Simulation summary

DD-PBE0 on HSE06 geometries predicts that a pair made of P incorporated on the Si sublattice and Y incorporated on the Hf sublattice in tetragonal HfSiO4 (#141) (charge +1, spin 1/2, about Cs symmetry, nucleus: Hf with 8 O at 2.05 to 2.27 Å, 2.25 Å from the atom with the most spin) (remark: the isotropic part lacks core polarization) has an isotropic hyperfine coupling constant of ¹⁷⁷Hf of -11.2 MHz and a dipolar ¹⁷⁷Hf hyperfine coupling constant T (A∥ = a_iso + 2T) of -0.59 MHz.
DD-PBE0 on HSE06 geometries gives Sc on Hf's site next to Zr on Hf's site in HfO2 (Pca21) (charge 0, spin 1/2, about C1 symmetry, nucleus: Hf with 7 O at 2.03 to 2.24 Å, 2.24 Å from the atom with the most spin) (remark: the electron may be partly the host's own; the isotropic part lacks core polarization) an isotropic hyperfine coupling constant of ¹⁷⁷Hf of -15.1 MHz and a dipolar ¹⁷⁷Hf hyperfine coupling constant T (A∥ = a_iso + 2T) of 0.30 MHz.
r2SCAN on HSE06 geometries predicts that a pair made of N incorporated on the O sublattice and Ti incorporated on the Hf sublattice in ordered Hf0.5Zr0.5O2 (#7) (polar orthorhombic phase, Hf and Zr in alternate (001) planes, charge 0, spin 1/2, on the O site with 2 Hf and 1 Zr at a mean 2.11 Å, about C1 symmetry, nucleus: Hf with 6 O at 2.03 to 2.27 Å and 1 N at 2.26 Å, 2.26 Å from the atom with the most spin) (remark: hardly checked against measurements for such a metal; this charge is never the stable one; the isotropic part lacks core polarization) has an isotropic hyperfine coupling constant of ¹⁷⁷Hf of -16.8 MHz and a dipolar ¹⁷⁷Hf hyperfine coupling constant T (A∥ = a_iso + 2T) of -0.55 MHz.
PBEsol on HSE06 geometries predicts that a pair made of Hf incorporated on the Zr sublattice and Ta incorporated on the Zr sublattice in m-ZrO2 (charge 0, spin 1/2, about C1 symmetry, nucleus: Hf with 7 O at 2.05 to 2.26 Å, part of the defect, 3.45 Å from the atom with the most spin) (remark: hardly checked against measurements for such a metal; the isotropic part lacks core polarization) has an isotropic hyperfine coupling constant of ¹⁷⁷Hf of 0.39 MHz and a dipolar ¹⁷⁷Hf hyperfine coupling constant T (A∥ = a_iso + 2T) of -0.09 MHz.
PBEsol on HSE06 geometries gives Hf incorporated on the Ga sublattice in GaP (charge 0, spin 1/2, about D2 symmetry, nucleus: Hf with 4 P at 2.49 Å, part of the defect and with the most spin) (remark: hardly checked against measurements for such a metal; the orbital term is left out, and may be large; the isotropic part lacks core polarization) an isotropic hyperfine coupling constant of ¹⁷⁷Hf of 6.47 MHz and a dipolar ¹⁷⁷Hf hyperfine coupling constant T (A∥ = a_iso + 2T) of 7.88 MHz.
r2SCAN on HSE06 geometries gives a pair made of Hf incorporated on the La sublattice and an O self-interstitial in hexagonal La2O3 (#164) (charge +2, spin 1/2, about C1 symmetry, nucleus: Hf with 6 O at 2.05 to 2.27 Å, part of the defect, 3.2 Å from the atom with the most spin) (remark: the isotropic part lacks core polarization) an isotropic hyperfine coupling constant of ¹⁷⁷Hf of -10.2 MHz and a dipolar ¹⁷⁷Hf hyperfine coupling constant T (A∥ = a_iso + 2T) of -0.29 MHz.